r²SCAN molecular dynamics gives the recoil ejection of H3O from the surface of surface of amorphous HfO2, initially bare, with 10.0 HBr per nm² added (outward-normal kick to the whole H3O, not covalently bound, O 1.36 Å below the topmost atom, 1.19 nm² surface cell at 0 K) (remark: not checked against measurements; a learned potential made the glass) an outward kinetic energy left to the H3O once it has escaped (estimated after a recoil of 6.074 eV) of 0.09 eV, an outward kinetic energy left to the H3O once it has escaped (estimated after a recoil of 6.408 eV) of 0.42 eV and an outward kinetic energy left to the H3O once it has escaped (estimated after a recoil of 7.945 eV) of 1.96 eV.